## gas-phase reaction ZrCl3(OAc) → ZrCl3 + OAc
CCSD(T)//PBE0-D3(BJ) results
remark: not checked against measurements; the program warned about an electronic state
bond dissociation enthalpy, ΔH_298: 521.6 kJ/mol